Calculated properties

Compound; Case; Method; Remark; log10 of the nitrided Si-to-SiO2 uptake rate ratio (150 °C); log10 of the nitrided Si-to-SiO2 uptake rate ratio (250 °C); log10 of the nitrided Si-to-SiO2 uptake rate ratio (350 °C)
Si(100)-(2×1), with one NH2 and one H on each dimer, and every NH2 on the same side of the row versus amorphous SiO2 with 4.1 OH per nm²; initial uptake of tetrakis(ethylmethylamido)hafnium with no inhibitor, precursor pressure of 10 Pa; transition-state theory on r2SCAN+rVV10 (no better than guessing on published processes); "this method missed its lab check on sticking probabilities; first steps on ideal surfaces, not a film's selectivity; one patch of a glass that a learned potential made; the slab has a lower form; this approach missed its lab check on selectivity; uptake on SiO2 may be too high"; -1.3; -2.8; -3.7